| compound | system | functional | remark | result |
|---|---|---|---|---|
| CH3C(CH3)NCCH2* → CH3C(CH3)NC* + CH2* on Ni/Si-terminated NiSi(111) | - | harmonic transition-state theory on optB88-vdW//rev-vdW-DF2 | the same calculation in rev-vdW-DF2 missed its lab check on barriers | log10 of the forward rate constant in s⁻¹ at 200 °C 5.5; log10 of the forward rate constant in s⁻¹ at 300 °C 6.9; log10 of the forward rate constant in s⁻¹ at 400 °C 7.8; 300 °C reverse rate constant per site at unit coverages, log10(k/s⁻¹) 3.4 |
| tetragonal HfO2 (P42/nmc) | epitaxial constraint: polar phase (011), biaxial strain -1%, orientation chosen by lowest energy for this phase | r²SCAN | not checked against measurements; the tetragonal cell is distorted, and is tetragonal only on average | mean electronic dielectric constant 4.70 |